When the 237Np Mössbauer spectrum of EuNpN3 (Imma) is calculated with DFT (r2SCAN), the neptunium isomer shift referenced to NpAl$_{2}$ is -58 mm/s.
We ran DFT (r2SCAN) on Ta$_{2}$CuAu (Pmm2) and found that its interband ε$_{2}$ at 0.5 eV is 32, its interband ε$_{2}$ at 0.75 eV is 30, its interband ε$_{2}$ at 1 eV is 27, its interband ε$_{2}$ at 1.25 eV is 27, its interband ε$_{2}$ at 1.5 eV is 25 and its interband ε$_{2}$ at 2 eV is 21.
We ran DFT (r2SCAN) on Y5MgIn4 (P4/mmm) and found that its unscreened Drude plasma energy is 2.94 eV, its lowest principal unscreened plasma frequency is 2.08 eV, its ħω of the lowest plasmon is 12.33 eV, its negative of the ratio of the real to the imaginary part of the permittivity at 633 nm is 0.15, its percentage of solar radiation absorbed by an opaque slab is 40 % and its fraction of daylight transmitted by a 10-nm-thick film is 20 %.
We ran DFT (r2SCAN) on LiTl2US4 (P2/m) and found that its distance to the convex hull is 16 meV per atom, its E$_{coh}$ is 4.06 eV atom⁻¹, its mass per unit volume is 6.54 g/cm3 and its spin-orbit-corrected formation energy per atom is -1.151 eV atom⁻¹.
We ran r2SCAN+U on CuTi(PO$_{4}$)$_{2}$ (P2$_{1}$/m) and found that its per-atom electron population of the occupied Cu(3d) states is 9.2, its band center ε_3d − E$_{VBM}$ of occupied Cu states is -2.90 eV, its per-atom electron population of the occupied Ti(3d) states is 1.9, its band center ε_3d − E$_{VBM}$ of occupied Ti states is -3.67 eV, its per-atom electron population of the occupied P(3p) states is 1.0 and its band center ε_3p − E$_{VBM}$ of occupied P states is -5.22 eV.
When MgPt5Au2 (I4/mmm) is calculated with DFT (r2SCAN), the principal EFG component V$_{zz}$ at the Mg site is -0.31 ×10²¹ V/m², the η of the EFG at Mg is 0.00, the Mg quadrupolar coupling constant C$_{Q}$ (absolute value) is 1.51 MHz and the highest-frequency Mg NQR line is 0.453 MHz.
When Rb$_{2}$Ce$_{2}$MgSe$_{6}$ (C2/m) is calculated with r2SCAN+rVV10, the principal EFG component V$_{zz}$ at the Rb site is -4.92 ×10²¹ V/m², the η of the EFG at Rb is 0.02, the Rb quadrupolar coupling constant C$_{Q}$ (absolute value) is 15.9 MHz, the highest-frequency Rb NQR line is 7.94 MHz, the principal EFG component V$_{zz}$ at the Ce site is 6.04 ×10²¹ V/m² and the η of the EFG at Ce is 0.03.
We ran DFT (r2SCAN) on RbKCdPb (Ama2) and found that its distance to the convex hull is 3 meV per atom, its E$_{coh}$ is 1.64 eV atom⁻¹, its mass per unit volume is 4.50 g/cm3 and its spin-orbit-corrected formation energy per atom is -0.281 eV atom⁻¹.
When Y2MgIr4Si3 (P-4m2) is calculated with DFT (r2SCAN) (remark: metallic, and in good metals electrons carry most of the heat), the K/μ is 3.29, the longitudinal sound velocity is 4.83 km/s, the S-wave velocity V$_{S}$ is 2.25 km/s, the average sound velocity is 2.53 km/s, the Debye characteristic temperature is 293 K and the κ$_{ph}$,min is 0.78 W/m·K.
We ran DFT (r2SCAN) on Y3HfCo8 (R3m) and found that its magnetic moment at the Hf site is -0.39 μB.
When Ni$_{2}$IrPt$_{2}$ (R-3m) is calculated with DFT (r2SCAN), the net spin moment is 0.61 μB/atom.
When BaGa$_{2}$Se$_{4}$ (I422) is calculated with r2SCAN+rVV10, the average Bader volume per Ba atom is 27.8 Å3, the average Bader volume per Ga atom is 13.8 Å3 and the average Bader volume per Se atom is 35.2 Å3.
When Ba$_{4}$TaP$_{4}$ (P4$_{2}$/nmc) is calculated with hybrid DFT (HSE06), the calculated band gap E$_{g}$ is 0.00 eV.
When SrLa$_{2}$SnN$_{4}$ (Cmcm) is calculated with DFT (r2SCAN), the mean atomic volume is 18.2 Å³ per atom.
We ran DFT (r2SCAN) on PdAl2 (Fm-3m) and found that its unscreened Drude plasma energy is 8.53 eV, its ħω of the lowest plasmon is 2.85 eV, its width of the transparency window above the plasmon is 0.00 eV, its negative of the ratio of the real to the imaginary part of the permittivity at 633 nm is 5.1, its percentage of solar radiation absorbed by an opaque slab is 17 % and its fraction of daylight transmitted by a 10-nm-thick film is 60 %.
We ran r2SCAN+U+rVV10 on Tl$_{3}$VCl$_{7}$ (Cm) and found that its magnetic moment at the V site is 1.08 μB.
We ran r2SCAN+rVV10 on CsCuPS$_{4}$ (I4/mcm) and found that its heat of formation is -0.66 eV atom⁻¹.
When NaLiCuBr3 (P21/m) is calculated with r2SCAN shifted to the HSE06 gap, the refractive index in the long-wavelength limit is 1.81, the ε$_{∞}$ is 3.28, the 589 nm refractive index is 1.85, the double refraction at long wavelengths is 0.025, the birefringence at a wavelength of 589 nm is 0.031 and the constringence is 30.
We ran DFT (r2SCAN) on Sr$_{2}$RhAu$_{3}$In$_{4}$ (P-4m2) and found that its avg. Bader charge (Sr) is 1.45 e, its avg. Bader charge (Rh) is -0.75 e, its avg. Bader charge (Au) is -1.16 e and its avg. Bader charge (In) is 0.33 e.
When LaYRuPd (F-43m) is calculated with DFT (r2SCAN), the plasma energy is 3.54 eV, the √⟨v_F²⟩ is 3.93 ×10⁵ m/s and the ρ·λ is 17.5 ×10⁻¹⁶ Ω m².
We ran r2SCAN+rVV10 on RbCe$_{2}$SbS$_{8}$ (Cm) and found that its distance to the convex hull is 4 meV per atom, its E$_{coh}$ is 4.43 eV atom⁻¹, its mass per unit volume is 3.98 g/cm3 and its spin-orbit-corrected formation energy per atom is -1.356 eV atom⁻¹.
When Na$_{2}$AgCrBr$_{6}$ (R3) is calculated with hybrid DFT (HSE06), the calculated min. direct gap is 2.50 eV.
We ran r2SCAN+rVV10 on BaCaFeSe3 (Cmcm) and found that its principal EFG component V$_{zz}$ at the Ba site is 3.28 ×10²¹ V/m², its η of the EFG at Ba is 0.77, its Ba quadrupolar coupling constant C$_{Q}$ (absolute value) is 18.7 MHz, its highest-frequency Ba NQR line is 10.2 MHz, its principal EFG component V$_{zz}$ at the Ca site is 0.60 ×10²¹ V/m² and its η of the EFG at Ca is 0.79.
When DyCuSn (P6$_{3}$mc) is calculated with DFT (r2SCAN), the absorptive part ε$_{2}$ of the interband dielectric function averaged from 800 to 2500 nm is 12.
We ran r2SCAN+rVV10 on Ba2CeZrS6 (P21/c) and found that its principal EFG component V$_{zz}$ at the Zr site is 1.22 ×10²¹ V/m², its η of the EFG at Zr is 0.29, its Zr quadrupolar coupling constant C$_{Q}$ (absolute value) is 5.18 MHz and its highest-frequency Zr NQR line is 1.53 MHz.
When Li$_{3}$PdGa$_{3}$O$_{8}$ (R-3m) is calculated with DFT (r2SCAN), the m*$_{DOS}$ (electrons) is 1.9 m_0, the effective density of states at the conduction band edge at 300 K is 6.8e+19 cm⁻³, the splitting between the lowest and second-lowest conduction bands is 0.86 eV, the hole mass is 3.0 m_0, the density of states effective mass of holes is 3.7 m_0 and the effective density of states for holes at T = 300 K is 1.8e+20 cm⁻³.
When Na$_{2}$UMo$_{2}$O$_{10}$ (P2$_{1}$2$_{1}$2$_{1}$) is calculated with DFT (r2SCAN), the heat of formation is -2.48 eV atom⁻¹.
We ran hybrid DFT (HSE06) on OsOCl$_{3}$ (P4$_{2}$/mnm) and found that its size of the largest magnetic moment inside any osmium atomic sphere is 1.02 μB and its size of the largest magnetic moment inside any chlorine atomic sphere is 0.12 μB.
When MnAlCrO$_{4}$ (Imma) is calculated with r2SCAN+U, the modulus of rigidity is 80.1 GPa, the modulus of elasticity is 211 GPa, the Poisson ratio (ν) is 0.32, the mass per unit volume is 4.56 g/cm3, the bulk modulus (K) is 192 GPa and the A^U is 0.66.
We ran r2SCAN+U on Co$_{2}$TeO$_{3}$ (C2/c) and found that its elastic modulus c$_{44}$ is 5.2 GPa, its elastic modulus c$_{55}$ is 33.2 GPa, its elastic modulus c$_{66}$ is 53.3 GPa, its elastic modulus c$_{15}$ is -10.4 GPa, its elastic modulus c$_{25}$ is -10.5 GPa and its elastic modulus c$_{35}$ is -24.5 GPa.
We ran DFT (r2SCAN) on YZr2Cu (Immm) and found that its reflectance (λ = 450 nm) is 55 %, its reflectance (λ = 550 nm) is 54 %, its reflectance (λ = 633 nm) is 55 % and its reflectance (λ = 650 nm) is 56 %.
When the 99Ru Mössbauer spectrum of CrFeRuGe (F-43m) is calculated with DFT (r2SCAN), the Ru isomer shift relative to Ru metal is -0.28 mm/s, the Ru quadrupole interaction eQV_zz is -0.07 mm/s, the principal EFG component V$_{zz}$ at the Ru site is -0.87 ×10²¹ V/m² and the η of the EFG at Ru is 0.00.